Simulation summary

Calculations on a N substitutional on O adjacent to an Al substitutional on Si in alpha-quartz silica (space group P3$_{2}$21) (in its lowest form at each charge) with HSE (remark: depends on the cell's size; its two charges lie on unlike sites or axes; not checked against measurements) yield a rate of change with pressure of E$_{T}$ − E$_{V}$ for the (+1/0) level of 170 meV/GPa and a d[E$_{C}$ − ε(+1/0)]/dP of -65 meV/GPa.